LDA on r2SCAN+rVV10 geometries gives an Gd_Hf–V_O pair at the 180° domain wall lying in the (100) plane of the polar o-phase (Pca2₁) of HfO2 (tetragonal pattern reversed, polar layers in register, charge +1, defect at (0, 0, 0) and (0.25, -0.25, 0.25) in the non-polar parent cell, 3-fold O site, one defect per 51 Å² of wall, wall moving with O crossing the cation plane) (remark: not checked against measurements) an energy barrier for moving the defect-free domain wall over the same wall area of 0.124 eV.